Calculated properties

## boron nitride (BN) (F-43m), Ni-for-B substitution (Ni_B), charge +1, spin 1, about Cs symmetry, nucleus: Ni with 4 N at 1.77 Å, part of the defect and with the most spin
DD-PBE0 on HSE06 geometries results
remark: transition-metal guests' couplings missed their lab check; the orbital term is left out, and may be large
dipolar hyperfine parameter T for ⁶¹Ni (A_∥ = A_iso + 2T): 29.0 MHz